Simulation summary

Within LDA, wurtz-stannite MgCu2SiS4 (biaxially strained by +1.5% in the (001) plane, cell otherwise fixed) is found to have a strain energy of 4.799 meV per atom and a mean in-plane normal stress in the tension-positive convention of 2.743 GPa.